[RPBE on rescaled PBEsol geometries] tungsten(301) (Im-3m), stepped surface with (100) terraces, unreconstructed (remark: not checked against measurements): work function φ = 3.9 eV [experiment: W (Im-3m): work function 4.5 eV (approximate)]
[PBEsol] iridium (Fm-3m), (5 5 -1)-oriented surface, stepped surface with (110) terraces, unreconstructed (remark: not checked against measurements): work function φ = 5.1 eV